Simulation summary

formula & space group & system & functional & remark & result \\
\hline
monoclinic La$_{4}$Pd$_{2}$Sn$_{5}$ & C2/m & - & vdW-DF-C09 & doubtful: it includes the strain energy of another functional's geometry & ΔH$_{f}$ -0.9 eV/atom \\
orthorhombic ordered Mg$_{0.6}$Zn$_{0.4}$ & Immm & - & DFT-LDA & - & lowest zone-centre optic mode frequency (negative when imaginary) 85.03 cm-1 \\
orthorhombic Sc$_{6}$Ru$_{5}$Co & Immm & (001) slab, film thickness 20.0 Å & HISS & doubtful: it includes the strain energy of another functional's geometry & surface energy per unit area 2.2 J/m2 \\
hexagonal CaLaPt$_{4}$In$_{2}$ & P$\bar{6}$m2 & Pd$_{Pt}$ defect (next to 3 Ca, 3 In, 1 La and 4 Pt), 1 out of 16 & GGA-PBEsol & - & DOS near E$_{F}$ (about ±0.4 eV) 0.436 states/eV per atom \\
orthorhombic SeO$_{2}$ & Pmc2$_{1}$ & Au$_{Se}$ defect (site 2 of 2), 1 out of 8 & r2SCAN+rVV10 & - & substitution energy E$_{sub}$ 3.8 eV \\
Mg2TiIn3S8 & R-3m & neutral S vacancy (next to 3 In and 1 Mg), 28-atom cell & PBEsol+DMFT & - & highest long-lived on-site d-electron moment in the paramagnetic (PM) phase 0.943 μB; max. instantaneous d moment 1.505 μB \\
monoclinic ordered BeCl$_{1.5}$I$_{0.5}$ & Cm & neutral Va$_{Be}$ defect, periodic cell with 36 atoms & HSE06+D3 & doubtful: the result may have an error that comes from the set-up or the analysis & average outward displacement of the defect's nearest neighbors 0.193 Å \\
LaTlI & - & two-dimensional crystal & HSE & - & conduction band minimum below the vacuum level 3.5 eV \\
BaMg2Ge2 & I4/mmm & (100) surface, 9.2 Å film & GGA-PBEsol & doubtful & DOS near E$_{F}$ (about ±0.2 eV) 0.327 states/eV per atom \\
Mo6CoPt & P4/mmm & neutral Mo vacancy (next to 8 Mo and 4 Pt), 32-atom cell & HSE & - & DOS near E$_{F}$ (about ±0.4 eV) 0.754 states/eV per atom \\
η-Ti$_{3}$N$_{2}$ & R$\bar{3}$m & (11$\bar{2}$0) slab, film thickness 8.9 Å & HSE & doubtful: it includes the strain energy of another functional's geometry & surface energy per unit area 2.9 J/m2 \\
hexagonal YAgAl & P$\bar{6}$m2 & - & HSE & doubtful: it includes the strain energy of another functional's geometry & ΔH$_{f}$ -0.5 eV/atom \\
orthorhombic LiCaAs & Pnma & - & PET-OMAD-S (machine-learned potential) & - & cell volume per atom 20 Å3/atom \\
hexagonal LaAg$_{3}$In$_{2}$ & P6$_{3}$/mmc & (10$\bar{1}$0) slab, film thickness 4.1 Å & vdW-DF3-opt1 & - & DOS near E$_{F}$ (about ±0.2 eV) 0.841 states/eV per atom \\
orthorhombic W$_{2}$Pt$_{3}$Pd & Pmm2 & - & HISS & - & DOS near E$_{F}$ (about ±0.4 eV) 0.392 states/eV per atom \\
hexagonal Y$_{2}$PTe & P6$_{3}$/mmc & (11$\bar{2}$0) slab, film thickness 8.1 Å & GGA-PBEsol & - & DOS near E$_{F}$ (about ±0.2 eV) 0.496 states/eV per atom \\